Calculations on the lithium nickel oxide Li2NiO3 [C2/m] with r²SCAN+U yield a lattice thermal conductivity in r2SCAN+U at 300 K in the worst direction of 7.89 W/(m K), a ratio of the lattice thermal conductivity in r2SCAN+U at 300 K in the best direction to that in the worst of 2.0, a mean width of the phonons, as a share of their frequency, in r2SCAN+U at 300 K of 2.0 %, a share of the heat-carrying phonons' scattering that is by four-phonon collisions at 300 K by the Boltzmann equation in r2SCAN+U of 13 %, a lattice thermal conductivity in its best direction at 300 K by the Boltzmann equation in r2SCAN+U of 15.39 W/(m K) and a free path beyond which half of the heat is carried at 300 K by the Boltzmann equation in r2SCAN+U of 25.3 nm. Calculations on the potassium nickel cobalt oxide KNi2CoO6 [C2/m] with r²SCAN+U yield a lattice thermal conductivity in r2SCAN+U at 300 K in the worst direction of 2.14 W/(m K), a ratio of the lattice thermal conductivity in r2SCAN+U at 300 K in the best direction to that in the worst of 25.7, a mean width of the phonons, as a share of their frequency, in r2SCAN+U at 300 K of 0.7 %, a share of the heat-carrying phonons' scattering that is by four-phonon collisions at 300 K by the Boltzmann equation in r2SCAN+U of 9 %, a lattice thermal conductivity in its best direction at 300 K by the Boltzmann equation in r2SCAN+U of 55.02 W/(m K) and a free path beyond which half of the heat is carried at 300 K by the Boltzmann equation in r2SCAN+U of 39.4 nm.